DFT (LDA) predicts that B2 CoFe has a magnetic moment of 2.20 μB per atom. Measurements on it find a saturation moment per atom of 2.4 μB (nearly complete atomic order).
PBE+D3(BJ) gives Al7Te10 in R32 (remark: doubtful: it includes the strain energy of another functional's geometry) a formation energy of -0.36 eV per atom.
HSE06@PBE gives a sheet of Bi4Se5Te in C2/m (2 layers) an electron affinity of 4.85 eV.
DFT-PBEsol gives a Ga atom occupying a Si lattice site (site 1 of 2) in ordered Sn0.5Si0.5C in P3m1, No. 156 (1 in 8) (remark: doubtful) a substitution energy of 1.47 eV.
DFT (LDA) predicts that a neutral H interstitial in GeSi5N8 in Pm (28-atom cell) (remark: doubtful: the moment doesn't fit the electron count, so bands are partly filled on this k-mesh) has a net spin moment of the cell of 0.764 μB and a largest spin moment on one atom of 0.248 μB.
EAM (force field) gives FeCoNi in I4mm, No. 107 a volume of 11.2 Å³ per atom.
r2SCAN+D3(BJ) gives AsSbS3 in C2/m, No. 12 a formation energy of -0.25 eV per atom.
DFT-PBE gives the (010) face of PtNiGe2 in P2_1/m, No. 11 (7.2 Å film) a work function of 4.63 eV.
DFT (LDA) gives the neutral Au vacancy (site 1 of 2) in Au3In in Pmmn, No. 59 (32-atom cell, Au-rich) (remark: doubtful: it includes the strain energy of another functional's geometry) a formation energy of 0.84 eV.
SevenNet-0 (machine-learned potential) gives PbSrNb2O6 in I-42m, No. 121 a volume of 13.7 Å³ per atom.
DFT (LDA) predicts that GeSb2SeTe3 in R3m, No. 160 has a volume of 27.9 Å³ per atom.
DFT-r2SCAN predicts that NbMoS4 in Pmn21 has a density of 4.699 g/cm³, a mean distance to the nearest neighbour of 2.393 Å, a lattice constant a of 3.286 Å, a lattice constant b of 11.13 Å, a lattice constant c of 6.126 Å and a mean distance from Mo to its 6 nearest neighbours of 2.406 Å.
PBE+D4 gives the (110) surface of Li3Ag in Fm-3m (4.5 Å film) a work function of 3.12 eV.
DFT-r2SCAN gives a Zn atom occupying an Al lattice site (5-fold site) in BaAl4 in I4/mmm, No. 139 (1 in 20) a lattice constant a of 4.530 Å, a lattice constant c of 11.38 Å, a mean distance from the doped site to its 5 nearest neighbours of 2.650 Å and a change in volume per atom of -0.832 %.
DFT-PBE gives Hf4Sn2SiGeO16 in Pmmm a volume of 11.7 Å³ per atom.
DFT-PBE predicts that Ga6P3As2Sb in P3m1 has a formation energy of -0.31 eV per atom.
DFT-PBE predicts that the (010) face of ordered GeS0.2Te0.8 in Cm, No. 8 (4.2 Å film) has a calculated band gap of 0.77 eV.
DFT-PBE gives BaZrPI in R3m, No. 160 (remark: doubtful) a density of states within about 0.2 eV of the Fermi level of 0.362 states/eV per atom.
DFT-r2SCAN gives the (010) face of BaSe2 in C2/c, No. 15 (7.2 Å film) an ionization energy of 3.89 eV.
DFT-PBEsol gives Ge substituting for B in AlBN2 in Pmc21 (1 in 8) a lattice constant a of 2.892 Å, a lattice constant b of 5.050 Å, a lattice constant c of 4.609 Å, a mean distance from the doped site to its 4 nearest neighbours of 1.954 Å and a change in volume per atom of 4.293 %.
DFT-PBEsol predicts that AlB2N3 in Cm has a calculated band gap of 3.07 eV.
DFT-PBE predicts that the (100) face of ordered MnSi0.5Ge0.5 in P2_1, No. 4 (13.9 Å film) has a mean distance to the nearest neighbour of 2.358 Å, a distance between the film's outermost nuclei of 12.65 Å and a shortest distance between two atoms of 2.302 Å.
PBE+D3(BJ) predicts that the (010) face of ordered AlP0.75As0.25 in Cm, No. 8 (5.9 Å film) (remark: doubtful: it includes the strain energy of another functional's geometry) has a surface energy of 1.15 J/m².
DFT-PBE predicts that the (100) face of In3P2As in I-4m2, No. 119 (4.3 Å film) has a calculated smallest direct gap of 1.627 eV.
DFT-PBEsol predicts that the (100) face of α-cristobalite GeO2 in P4_12_12, No. 92 (5.0 Å film) has a mean distance to the nearest neighbour of 1.777 Å, a distance between the film's outermost nuclei of 2.265 Å and a shortest distance between two atoms of 1.765 Å.
PBEsol+D3(BJ) gives a neutral H interstitial defect in TlGaPAs in R3m, No. 160 (28-atom cell, from the pure elements) (remark: doubtful: it includes the strain energy of another functional's geometry) a formation energy of 0.98 eV.
DFT-PBEsol predicts that the (001) surface of Ti2NbCN2 in Immm (13.7 Å film) has a mean distance to the nearest neighbour of 2.094 Å, a distance between the film's outermost nuclei of 12.12 Å and a shortest distance between two atoms of 2.015 Å.
PET-OMAD-S+D3(BJ) (machine-learned potential) predicts that ordered SnS1.4Se0.6 in Cm, No. 8 has a volume of 21.9 Å³ per atom.
DFT-r2SCAN predicts that TiMo2SiC4 in P3m1, No. 156 has a density of states within about 0.4 eV of the Fermi level of 0.469 states/eV per atom.
DFT (LDA) gives the (110) face of B2 RuAl in Pm-3m, No. 221 (6.3 Å film) a work function of 4.98 eV.
DFT-PBEsol predicts that the (100) face of CoNiB2 in P2_1/m, No. 11 (11.1 Å film) has a density of states within about 0.2 eV of the Fermi level of 0.593 states/eV per atom.
DFT-PBEsol predicts that YSc3In2N6 in Pmmm, No. 47 (remark: doubtful) has a static dielectric constant of 101.6.